Calculated properties

a metal–ferroelectric–metal stack (P4mm PbTiO3 (001) film, RuAl (001) electrodes with Ru termination, short-circuited) (16 cation planes thick, ending in TiO2 below and PbO above, CsCl-type RuAl strained to fit the film, abrupt single-domain model, polarized away from the top interface, planes counted from the interface that the polarization points away from) was studied in r2SCAN+rVV10 (remark: not checked against measurements; the electrode is strained by up to 8.0%), where its out-of-plane polar cation-anion offset in cation plane 13 equals 0.39 Å, its out-of-plane polar cation-anion offset in cation plane 14 equals 0.29 Å, its out-of-plane polar cation-anion offset in cation plane 15 equals 0.34 Å and its out-of-plane polar cation-anion offset in cation plane 16 equals 0.27 Å.
Within r2SCAN+rVV10, a metal–ferroelectric–metal stack (P4mm PbZr0.5Ti0.5O3 (001) film, NiAl (001) electrodes with Ni termination, short-circuited) (17 cation planes thick, ending in PbO, ordered alloy, CsCl-type NiAl strained to fit the film, abrupt single-domain model, planes counted from the interface that the polarization points away from) (remark: not checked against measurements) is found to have an out-of-plane polar cation-anion offset in cation plane 13 of 0.45 Å, an out-of-plane polar cation-anion offset in cation plane 14 of 0.34 Å, an out-of-plane polar cation-anion offset in cation plane 15 of 0.43 Å, an out-of-plane polar cation-anion offset in cation plane 16 of 0.36 Å and an out-of-plane polar cation-anion offset in cation plane 17 of 0.24 Å.